DFT results

formula & system & theory & remark & IP [eV] \\
\hline
indium monoselenide & two-dimensional (2D) nanosheet & PBE+D3 & - & 6.07 \\
BiSbSeTe$_2$ & two-dimensional (2D) nanosheet & HSE06 & doubtful & 5.35 \\
WSeTe & two-dimensional (2D) nanosheet, 2L, θ = 0°, Te-over-hollow registry & HSE06@PBE & doubtful & 5.42 \\
indium monosulfide & two-dimensional (2D) nanosheet, 2L, parallel, top-layer S over bottom-layer In & vdW-DF-cx & - & 5.97 \\